Computed values

formula	system	theory	remark	core-level N 1s binding-energy shift (relative to N bonded to 2 C and Al in gaseous Al(NMe2)3) [eV]	initial-state part of the N 1s shift (relative to N bonded to 2 C and Al in gaseous Al(NMe2)3) [eV]	final-state (screening) part of the N 1s shift (relative to N bonded to 2 C and Al in gaseous Al(NMe2)3) [eV]
a-SiO₂ functionalized with OH at 4.1 groups/nm²	N atom (in C6H20AlN3; bonded to 2 C and Al) of reacted Al(NMe2)3 (turned into C6H20AlN3 (with H2 from the slab, on O)), at a coverage of 0.69/nm²	r2SCAN ΔSCF on r2SCAN+rVV10 geometries	not checked against measurements; one small patch, and a learned potential made the glass; the surface is metastable, as it has a lower form; other products may be lower	0.20	0.61	-0.41